First-principles data

Q: What does r2SCAN on HSE06 geometries give for a Sb dopant on a Si site (Sb_Si) in orthorhombic Si2N2O [Cmc21] (charge 0, spin 1/2, about C1 symmetry, nucleus: O with 1 Si at 1.64 Å and 1 Sb at 1.98 Å, 1.98 Å from the atom with the most spin) (remark: in a test radical the isotropic part was over 25% off the all-electron value)?
A: The isotropic ¹⁷O hyperfine constant A_iso is -121 MHz and the ¹⁷O anisotropic HFCC A_aniso (A∥ = A_iso + 2A_aniso) is -37.3 MHz.

Q: What does PBEsol on HSE06 geometries give for the Au interstitial (Au_i) in m-HfO2 (charge 0, spin 1/2, about C1 symmetry, nucleus: O with 4 Hf at 2.06 to 2.46 Å and 1 Au at 2.35 Å, 2.35 Å from the atom with the most spin) (remark: this charge is never the stable one)?
A: The isotropic ¹⁷O hyperfine constant A_iso is -53.7 MHz, the ¹⁷O anisotropic HFCC A_aniso (A∥ = A_iso + 2A_aniso) is -11.9 MHz, the C_Q(¹⁷O) is -1.43 MHz and the spin density integrated over the atom's Voronoi cell is 0.084 electrons.

Task: estimate the HSE06 result for a vacancy of Zr in HfZrO4 [Pc] (polar orthorhombic phase, Hf and Zr in alternate (001) planes, charge -3, spin 1/2, about C1 symmetry, nucleus: O with 1 Hf at 2.12 Å, 1 Zr at 2.13 Å and 1 O at 2.20 Å, with the most spin) (remark: this charge is never the stable one).
Answer: isotropic ¹⁷O hyperfine constant A_iso -45.7 MHz, ¹⁷O anisotropic HFCC A_aniso (A∥ = A_iso + 2A_aniso) -123 MHz, C_Q(¹⁷O) -13.5 MHz, η_EFG 0.30, spin density integrated over the atom's Voronoi cell 0.813 electrons and atomic s spin population ρ_s (PAW sphere) 0.012 electrons

Q: What does DD-PBE0 on HSE06 geometries give for an O–Ge defect pair (O_i–Ge_Si) in alpha-quartz SiO2 [P3221] (charge +2, spin 1, about C1 symmetry, nucleus: O with 1 O at 1.22 Å, part of the defect and with the most spin)?
A: The isotropic ¹⁷O hyperfine constant A_iso is -56.5 MHz, the ¹⁷O anisotropic HFCC A_aniso (A∥ = A_iso + 2A_aniso) is 58.5 MHz, the C_Q(¹⁷O) is -7.45 MHz and the spin density integrated over the atom's Voronoi cell is 1.215 electrons.

Task: estimate the HSE06 result for a H–N defect pair (H_i–N_O) in tetragonal HfSiO4 [I41/amd] (charge -1, spin 1/2, about C1 symmetry, nucleus: O with 1 Si at 1.60 Å and 2 Hf at 2.18 to 2.22 Å, 2.18 Å from the atom with the most spin) (remark: this charge is never the stable one).
Answer: isotropic ¹⁷O hyperfine constant A_iso 7.62 MHz, ¹⁷O anisotropic HFCC A_aniso (A∥ = A_iso + 2A_aniso) -1.75 MHz, spin density integrated over the atom's Voronoi cell 0.044 electrons and atomic s spin population ρ_s (PAW sphere) -0.001 electrons

Q: What does r2SCAN on HSE06 geometries give for a Co dopant on a Zn site (Co_Zn) in ZnO (charge +1, spin 2, about Cs symmetry, nucleus: O with 1 Co at 1.86 Å and 3 Zn at 2.02 to 2.06 Å, 1.86 Å from the atom with the most spin) (remark: in a test radical the isotropic part was over 25% off the all-electron value)?
A: The isotropic ¹⁷O hyperfine constant A_iso is -17.2 MHz and the ¹⁷O anisotropic HFCC A_aniso (A∥ = A_iso + 2A_aniso) is -3.42 MHz.

Q: What does DD-PBE0 on HSE06 geometries give for a Sb dopant on an Al site (Sb_Al) in alpha-Al2O3 (charge +1, spin 1/2, about C3 symmetry, nucleus: O with 3 Al at 1.89 to 2.03 Å and 1 Sb at 2.11 Å, 2.11 Å from the atom with the most spin, mean of 3 alike) (remark: this charge is never the stable one)?
A: The isotropic ¹⁷O hyperfine constant A_iso is -28.9 MHz, the ¹⁷O anisotropic HFCC A_aniso (A∥ = A_iso + 2A_aniso) is -7.74 MHz, the C_Q(¹⁷O) is 2.74 MHz and the spin density integrated over the atom's Voronoi cell is 0.043 electrons.

Q: What does PBEsol on HSE06 geometries give for an O–H defect pair (O_i–H_i) in bixbyite In2O3 (charge 0, spin 1/2, about C1 symmetry, nucleus: O with 4 In at 2.12 to 2.26 Å and 1 O at 2.42 Å, 2.42 Å from the atom with the most spin) (remark: this charge is never the stable one)?
A: The isotropic ¹⁷O hyperfine constant A_iso is -22.5 MHz, the ¹⁷O anisotropic HFCC A_aniso (A∥ = A_iso + 2A_aniso) is -25.0 MHz, the C_Q(¹⁷O) is -1.87 MHz and the spin density integrated over the atom's Voronoi cell is 0.154 electrons.